Within r²SCAN, monoclinic Sc3Sb2Se in #12 is found to have a ratio of the second-largest to the largest principal plasma energy of 1, a solar absorption efficiency of a flat surface of 59 %, a luminous transmittance in daylight (10 nm film) of 37 %, a plasmonic FOM (−Re ε/Im ε) at 633 nm of 0.00, a reflectivity R(λ = 633 nm) of 38 % and a variation of reflectance R with polarisation at 633 nm of 1 points. Within r2SCAN+rVV10, tetragonal Mn2Pd6Cu in #136 is found to have a ratio of the second-largest to the largest principal plasma energy of 1, a solar absorption efficiency of a flat surface of 36 %, a luminous transmittance in daylight (10 nm film) of 21 %, a plasmonic FOM (−Re ε/Im ε) at 633 nm of 0.22, a reflectivity R(λ = 633 nm) of 60 % and a variation of reflectance R with polarisation at 633 nm of 4 points. Within r²SCAN, monoclinic Cu10In7 in #12 is found to have a ratio of the second-largest to the largest principal plasma energy of 0.91, a solar absorption efficiency of a flat surface of 28 %, a luminous transmittance in daylight (200 nm film) of 0.00 %, a plasmonic FOM (−Re ε/Im ε) at 555 nm of 0.51, a reflectivity R(λ = 555 nm) of 66 % and a variation of reflectance R with polarisation at 555 nm of 4 points. orthorhombic ErWC2 in #62 was studied in r²SCAN, where its ratio of the second-largest to the largest principal plasma energy equals 0.87, its solar absorption efficiency of a flat surface equals 50 %, its luminous transmittance in daylight (10 nm film) equals 26 %, its plasmonic FOM (−Re ε/Im ε) at 633 nm equals 0.00, its reflectivity R(λ = 633 nm) equals 48 % and its variation of reflectance R with polarisation at 633 nm equals 9 points. Within r²SCAN, NbCo2B in P21/c is found to have a ratio of the second-largest to the largest principal plasma energy of 0.88, a solar absorption efficiency of a flat surface of 42 %, a luminous transmittance in daylight (10 nm film) of 14 %, a plasmonic FOM (−Re ε/Im ε) at 633 nm of 0.00, a reflectivity R(λ = 633 nm) of 57 % and a variation of reflectance R with polarisation at 633 nm of 3 points. tetragonal Th2Rh2Hg in #127 was studied in r²SCAN, where its ratio of the second-largest to the largest principal plasma energy equals 0.88, its solar absorption efficiency of a flat surface equals 39 %, its luminous transmittance in daylight (10 nm film) equals 22 %, its plasmonic FOM (−Re ε/Im ε) at 633 nm equals 0.21, its reflectivity R(λ = 633 nm) equals 62 % and its variation of reflectance R with polarisation at 633 nm equals 2 points. Within r²SCAN, hexagonal PbTaS2 in #187 is found to have a ratio of the second-largest to the largest principal plasma energy of 1, a solar absorption efficiency of a flat surface of 54 %, a luminous transmittance in daylight (200 nm film) of 0.00 %, a plasmonic FOM (−Re ε/Im ε) at 555 nm of 0.00, a reflectivity R(λ = 555 nm) of 42 % and a variation of reflectance R with polarisation at 555 nm of 9 points. Within r²SCAN, SmPd2Ge in Pnma is found to have a ratio of the second-largest to the largest principal plasma energy of 0.94, a solar absorption efficiency of a flat surface of 46 %, a luminous transmittance in daylight (10 nm film) of 24 %, a plasmonic FOM (−Re ε/Im ε) at 633 nm of 0.00, a reflectivity R(λ = 633 nm) of 55 % and a variation of reflectance R with polarisation at 633 nm of 10 points. orthorhombic HfNb3C4 in #65 was studied in r²SCAN, where its ratio of the second-largest to the largest principal plasma energy equals 0.99, its solar absorption efficiency of a flat surface equals 43 %, its luminous transmittance in daylight (10 nm film) equals 45 %, its plasmonic FOM (−Re ε/Im ε) at 633 nm equals 0.09, its reflectivity R(λ = 633 nm) equals 43 % and its variation of reflectance R with polarisation at 633 nm equals 4 points. tetragonal Sr2Zn7Al in #115 was studied in r²SCAN, where its ratio of the second-largest to the largest principal plasma energy equals 1, its solar absorption efficiency of a flat surface equals 30 %, its luminous transmittance in daylight (200 nm film) equals 0.00 %, its plasmonic FOM (−Re ε/Im ε) at 555 nm equals 0.99, its reflectivity R(λ = 555 nm) equals 71 % and its variation of reflectance R with polarisation at 555 nm equals 1 points. hexagonal TiCrAs in #189 was studied in r²SCAN, where its ratio of the second-largest to the largest principal plasma energy equals 0.63, its solar absorption efficiency of a flat surface equals 46 %, its luminous transmittance in daylight (200 nm film) equals 0.00 %, its plasmonic FOM (−Re ε/Im ε) at 555 nm equals 0.00, its reflectivity R(λ = 555 nm) equals 54 % and its variation of reflectance R with polarisation at 555 nm equals 5 points. Within r²SCAN, rhombohedral Ba2PdGa in #160 is found to have a ratio of the second-largest to the largest principal plasma energy of 1, a solar absorption efficiency of a flat surface of 41 %, a luminous transmittance in daylight (10 nm film) of 54 %, a plasmonic FOM (−Re ε/Im ε) at 633 nm of 0.98, a reflectivity R(λ = 633 nm) of 63 % and a variation of reflectance R with polarisation at 633 nm of 30 points. Within r2SCAN+rVV10, La5In2 in Ibam is found to have a ratio of the second-largest to the largest principal plasma energy of 0.65, a solar absorption efficiency of a flat surface of 36 %, a luminous transmittance in daylight (10 nm film) of 22 %, a plasmonic FOM (−Re ε/Im ε) at 1550 nm of 0.14, a reflectivity R(λ = 1550 nm) of 71 % and a variation of reflectance R with polarisation at 1550 nm of 6 points. tetragonal Sc5SiSe4 in #87 was studied in r²SCAN, where its ratio of the second-largest to the largest principal plasma energy equals 0.78, its solar absorption efficiency of a flat surface equals 56 %, its luminous transmittance in daylight (10 nm film) equals 48 %, its plasmonic FOM (−Re ε/Im ε) at 633 nm equals 0.00, its reflectivity R(λ = 633 nm) equals 26 % and its variation of reflectance R with polarisation at 633 nm equals 8 points. orthorhombic Zr3S4 in #65 was studied in r²SCAN, where its ratio of the second-largest to the largest principal plasma energy equals 0.81, its solar absorption efficiency of a flat surface equals 37 %, its luminous transmittance in daylight (200 nm film) equals 0.00 %, its plasmonic FOM (−Re ε/Im ε) at 555 nm equals 1.10, its reflectivity R(λ = 555 nm) equals 57 % and its variation of reflectance R with polarisation at 555 nm equals 13 points. Pd13B2 in P-1 was studied in r²SCAN, where its ratio of the second-largest to the largest principal plasma energy equals 0.97, its solar absorption efficiency of a flat surface equals 33 %, its luminous transmittance in daylight (10 nm film) equals 27 %, its plasmonic FOM (−Re ε/Im ε) at 633 nm equals 0.50, its reflectivity R(λ = 633 nm) equals 63 % and its variation of reflectance R with polarisation at 633 nm equals 4 points.